Computed values

According to PET-OMat-S (machine-learned potential), S2Se2Sn7Te3 in C2/m, No. 12 (remark: without LO-TO splitting) has a highest zone-center phonon frequency of 167 cm-1.

According to MACE-MPA-0 (machine-learned potential), LuMg2O6Sb in C2/m, No. 12 has a bulk modulus of 158 GPa.